{"compound": "Nb₇Sn", "space_group": "Fmmm", "method": "r²SCAN", "calculated band gap [eV]": 0.0}
{"compound": "V₂Cr₃Si₃(310) surface", "space_group": "Ibam", "method": "r²SCAN", "surface formation energy [J/m2]": 2.3}